{"compound": "zinc-blende GaSb", "space_group": "F-43m", "method": "GGA-PBE", "cell volume per atom [Å3/atom]": 29.9}
{"compound": "RbYF₄", "space_group": "R-3m", "method": "SevenNet-l3i5+D3(BJ) (machine-learned potential)", "ΔE_f [eV atom⁻¹]": -3.77}